Computed values

Calculations on cubic ScV2Al20 in Fd-3m, No. 227 with r²SCAN yield an electronic density of states at the Fermi level N(EF) of 0.33 per eV per atom.